DFT results

1. silanol-terminated SiO<sub>2</sub> (α-cristobalite, (101) face) with 4.9 single ≡Si–OH sites per nm², O atom (in C2H8AlHfO3; bonded to Al and Hf; accepting an H bond from O) of the adsorbed product of the step Hf-O-H* + AlMe3 → Hf-O-AlMe2* + CH4 (earlier: HfCl4 binds at O-H and loses Cl as HCl, then H2O replaces the grafted group's Cl with OH, releasing HCl (three times)), adsorption density 0.61 nm⁻²: HSE06 ΔSCF on r2SCAN+rVV10 geometries (remark: its lab check passed, but had no case like this; the product may have lower forms) oxygen 1s ionisation energy referred to the adsorbate-free surface's vacuum level after calibration against a single measured line 535.99 eV, O 1s BE shift from the substrate signal -1.96 eV